First-principles data

Ti-doped tetragonal HfO2 (P42/nmc) with 12.5% of the cation sites substituted, -2% biaxial strain relative to the polar phase's (001) plane, lowest-energy orientation for this phase, one Hf28Ti4O64 SQS cell by r2SCAN+rVV10 (remark: the tetragonal cell is distorted, and is tetragonal only on average) -> cell volume divided by the number of cation sites 32.76 Å3, mean of the two in-plane normal stresses (positive in tension) -4.8 GPa
aluminium nitride, Ta diffusing interstitially, path: the lowest for long-range travel within one plane, charge +2 by r²SCAN (remark: the supercell may bias an open shell's anisotropy; not checked against measurements) -> rate of change of the diffusion barrier with equibiaxial tensile strain in the (001) plane -32 meV/%, lowest (signed) strain coefficient of the migration energy among orientations, under uniaxial tension along [100] -78 meV/%, upper limit over orientations of the slope of hopping barrier versus tensile strain, uniaxial loading along [100] 44 meV/%
α-Al2O3 (space group R-3c), Si on Al's site next to a vacancy of O, charge 0, spin 1/2, about C1 symmetry, nucleus: Al with 5 O at 1.85 to 2.00 Å, 3.48 Å from the atom with the most spin by r2SCAN on HSE06 geometries (remark: this charge is never the stable one; the isotropic part lacks core polarization) -> a_iso(²⁷Al) 264 MHz, axial part b of the aluminum-27 hyperfine interaction (A∥ = A_iso + 2b) 15.7 MHz
polar orthorhombic (Pca21) HfO2 with Si on 6.25% of the cation sites, (001) film at -3% biaxial strain, one quasi-random Hf30Si2O64 cell, uniform polarization reversal through the tetragonal structure by r2SCAN+rVV10 (remark: not checked against measurements; the tetragonal structure is distorted) -> activation barrier for ferroelectric switching 101.7 meV per formula unit, energy offset of the reversed-polarization state from the starting state, without dopant migration 13.2 meV per formula unit, Ps along c (ΔP/2) 57.2 μC cm⁻²
AuCu3-type YIn3 (space group Pm-3m), r2SCAN structure by HSE06 -> ρλ at constant λ 11.2 ×10⁻¹⁶ Ω m²
interstitial O2 in a-InGaZnO with In:Ga:Zn = 1:1:4, charge 0, as a triplet O2 molecule, with O bonded to Zn at 2.48 Å, and O bonded to no metal by r²SCAN (remark: a learned potential made the glass) -> distance between the two bonded oxygen atoms 1.219 Å, highest harmonic frequency from a partial Hessian of the defect atoms only 1484 cm^-1, mean Bader atomic charge QB of the specified O atoms -0.08 e
Ge(100)-(2×1), with one OH and one H on each dimer, and every OH on the same side of the row, gain peak (mostly the O-H stretch of OH bonded to Ge and Hf) in the infrared difference spectrum (after less before, reacting groups only, field normal to the surface, 20 cm-1 line width) of the step O-H* + HfCl4 → O-HfCl3* + HCl, 1.3 nm² cell by r2SCAN+rVV10 (remark: not checked against measurements; this method's intensities are noisy on Si and Ge, and weak ones by twofold or more; the product may have lower forms) -> IR intensity increase ΔI per cell, as one line of the same peak height 20 km/mol
InGaZnO4 (amorphous, low density, 5.53 g/cm³), O atom (bonded to 2 In and 2 Ga at 1.86 to 2.39 Å), quenched structure 6, no defects by LAK on r2SCAN geometries (remark: such values missed their lab check; a learned potential made the glass) -> ¹⁷O NMR quadrupolar coupling parameter C_Q -3.19 MHz
amorphous In-Zn-O with In:Zn = 1:2, O vacancy (charge +1; the missing O was bonded to 2 In and 2 Zn; nearest metals In at 2.0 Å, Zn at 2.1 Å, In at 2.2 Å, Zn at 2.9 Å and Zn at 3.5 Å) by HSE06 on r2SCAN geometries (remark: not checked against measurements; a learned potential made the glass; it may ionize in a larger cell; this form is never the stable one in HSE06) -> rms width of the whole ESR spectrum from In, Ga and H hyperfine coupling 173.3 mT, standard deviation of the full EPR spectrum due to In, Ga and H hyperfine splittings excluding the largest-contributing nucleus 107.9 mT, effective fraction of the ~160-atom cell over which the spin is delocalised (participation ratio) 0.100
Au3 cluster adsorbed on the bare theta-TaN(0001) surface with Ta termination, unreacted with the surface by PBEsol (remark: the same calculation in r2SCAN+rVV10 missed its lab check) -> energy of the heaped or upright form less the flat-lying form 1.63 eV
thermal ALD of Ru on Ru(0001) using sequential pulses of Ru(TMM)(CO)3, O2 and NH3, doses: 10 Pa for 2 s then 100 Pa for 10 s then 100 Pa for 10 s, with 5 s purges, tmm: trimethylenemethane by a mean-field microkinetic model on optB88-vdW//rev-vdW-DF2 (worse than guessing on published processes) (remark: this model missed its lab check; the model has no sink for the precursor's carbon, so any that stays limits growth) -> lower limit of the ALD temperature window (scanned from 50 to 400 °C) 100 °C
aqueous cleavage of the Si-O bond of Si(C2H5)(OH)2-OSiH3 (a cluster model of a low-k film or a silane's monolayer) by water, in neat water with 3 additional explicit waters, associative route by r2SCAN-D4/SMD//B3LYP-D4 (remark: this method missed its lab check) -> ΔG of the reactant complex vs. separated reactants (25 °C) 8.5 kJ/mol, Gibbs free energy of the intermediate (adduct) relative to the separated reactants at 25 °C 96.6 kJ/mol, Gibbs energy ΔG of the post-reactive complex relative to the reactants at infinite separation (25 °C) 23.0 kJ/mol